First-principles data

We ran LDA on Y<sub>3</sub>C<sub>2</sub>Br (P-3m1) (remark: without LO-TO splitting) and found that its highest zone-center phonon is 548 cm⁻¹.

We ran PBE on Nb<sub>2</sub>S<sub>5</sub> (C2) (remark: without LO-TO splitting) and found that its highest zone-center phonon is 435 cm⁻¹.